DFT results

PbMgFe2O6 (space group R3) by r2SCAN+U -> magnitude of m_s(Fe) with SOC 3.92 Bohr magnetons
TaFeRu2 (space group P4/mmm) by r²SCAN -> magnitude of m_s(Fe) with SOC 3.46 Bohr magnetons, magnitude of m_s(Ru) with SOC 0.61 Bohr magnetons
AmCm₃(PO₄)₄ (space group Cm, #8) by r²SCAN -> magnitude of m_s(Am) with SOC 5.31 Bohr magnetons, abs(m_s) on Cm (SOC) 6.30 Bohr magnetons
Hf₂V₂Rh (space group I4/mmm, #139) by r²SCAN -> magnitude of m_s(V) with SOC 1.36 Bohr magnetons
MnTa₃Se₈ (space group Imm2, #44) by r2SCAN+rVV10 -> magnitude of m_s(Mn) with SOC 2.91 Bohr magnetons, net spin magnetisation including spin-orbit coupling 1.27 μB per formula unit
Sr2NpHfO6 (space group C2/m) by r2SCAN+U -> magnitude of m_s(Np) with SOC 2.46 Bohr magnetons
MnSn2Te3 (space group Pnma) by r2SCAN+rVV10 -> magnitude of m_s(Mn) with SOC 4.27 Bohr magnetons
Hf₅CoRu₄ (space group P4/mmm, #123) by r²SCAN -> magnitude of m_s(Co) with SOC 1.52 Bohr magnetons, net spin magnetisation including spin-orbit coupling 1.20 μB per formula unit
KGdThTe₆ (space group Amm2, #38) by r2SCAN+rVV10 -> magnitude of m_s(Gd) with SOC 7.03 Bohr magnetons, net spin magnetisation including spin-orbit coupling 7.00 μB per formula unit
Ba3MgRuIrO9 (space group P-3m1) by r²SCAN -> magnitude of m_s(Ru) with SOC 1.38 Bohr magnetons, magnitude of m_s(Ir) with SOC 0.61 Bohr magnetons
Hf₃NbS₈ (space group R3̄m, #166) by r2SCAN+rVV10 -> magnitude of m_s(Nb) with SOC 0.21 Bohr magnetons
Na₂PuBr₅ (space group Cmcm, #63) by r2SCAN+U -> magnitude of m_s(Pu) with SOC 4.62 Bohr magnetons, net spin magnetisation including spin-orbit coupling 4.86 μB per formula unit
NiIrB (space group Fdd2, #43) by r²SCAN -> magnitude of m_s(Ni) with SOC 0.30 Bohr magnetons, net spin magnetisation including spin-orbit coupling 0.30 μB per formula unit
Ir₂MnAl (space group P4/mmm, #123) by r²SCAN -> magnitude of m_s(Mn) with SOC 3.62 Bohr magnetons
MnHf₄(PO₄)₆ (space group R3̄, #148) by r2SCAN+U -> magnitude of m_s(Mn) with SOC 4.41 Bohr magnetons, net spin magnetisation including spin-orbit coupling 5.00 μB per formula unit
Cs₃RbNp₂Te₆ (space group C2/m, #12) by r2SCAN+rVV10 -> magnitude of m_s(Np) with SOC 3.09 Bohr magnetons
PdAuF₅ (space group P1̄, #2) by r²SCAN -> magnitude of m_s(Pd) with SOC 1.25 Bohr magnetons
Li₂MnNpS₄ (space group P2/m, #10) by r²SCAN -> magnitude of m_s(Mn) with SOC 4.36 Bohr magnetons, magnitude of m_s(Np) with SOC 2.76 Bohr magnetons
ZnCm2Po2O6(SO4)2 (space group P-1) by r²SCAN -> abs(m_s) on Cm (SOC) 6.19 Bohr magnetons
Sr₃IrN₃ (space group P6₃/m, #176) by r²SCAN -> magnitude of m_s(Ir) with SOC 0.16 Bohr magnetons, net spin magnetisation including spin-orbit coupling 0.79 μB per formula unit
Sr₂NpSe₄ (space group Pbam, #55) by r2SCAN+rVV10 -> magnitude of m_s(Np) with SOC 2.89 Bohr magnetons
Ce₂PuZrN₄ (space group P2/m, #10) by r²SCAN -> magnitude of m_s(Pu) with SOC 3.90 Bohr magnetons
ZrTiSb (space group I4/mmm, #139) by r²SCAN -> magnitude of m_s(Ti) with SOC 0.53 Bohr magnetons
TlCu(CO3)(OH) (space group P63/m) by r2SCAN+U+rVV10 -> magnitude of m_s(Cu) with SOC 0.73 Bohr magnetons, net spin magnetisation including spin-orbit coupling 1.00 μB per formula unit
K₂AgSnCl₈ (space group P1̄, #2) by r2SCAN+rVV10 -> magnitude of m_s(Ag) with SOC 0.38 Bohr magnetons
Ba2NiUO6 (space group Fm-3m) by r2SCAN+U -> magnitude of m_s(Ni) with SOC 1.69 Bohr magnetons, net spin magnetisation including spin-orbit coupling 1.99 μB per formula unit
FeNi₂PdPt (space group P2₁/m, #11) by r²SCAN -> magnitude of m_s(Fe) with SOC 3.26 Bohr magnetons, magnitude of m_s(Ni) with SOC 0.90 Bohr magnetons, magnitude of m_s(Pd) with SOC 0.31 Bohr magnetons, magnitude of m_s(Pt) with SOC 0.35 Bohr magnetons, net spin magnetisation including spin-orbit coupling 5.44 μB per formula unit
TaNbWMn (space group F4̄3m, #216) by r²SCAN -> magnitude of m_s(Ta) with SOC 0.26 Bohr magnetons, magnitude of m_s(Nb) with SOC 0.31 Bohr magnetons, magnitude of m_s(W) with SOC 0.15 Bohr magnetons, magnitude of m_s(Mn) with SOC 1.43 Bohr magnetons, net spin magnetisation including spin-orbit coupling 0.71 μB per formula unit
Rb₂PaWO₆ (space group Fm3̄m, #225) by r²SCAN -> magnitude of m_s(Pa) with SOC 0.16 Bohr magnetons, magnitude of m_s(W) with SOC 0.34 Bohr magnetons, net spin magnetisation including spin-orbit coupling 0.92 μB per formula unit
LiTl₂Pu₃O₁₂ (space group C2/m, #12) by r2SCAN+U -> magnitude of m_s(Pu) with SOC 0.98 Bohr magnetons, net spin magnetisation including spin-orbit coupling 0.97 μB per formula unit
SrYb₂O₄ (space group Pnma, #62) by r²SCAN -> magnitude of m_s(Yb) with SOC 0.85 Bohr magnetons, net spin magnetisation including spin-orbit coupling 1.83 μB per formula unit
K₂BaOsO₅ (space group Immm, #71) by r²SCAN -> magnitude of m_s(Os) with SOC 0.69 Bohr magnetons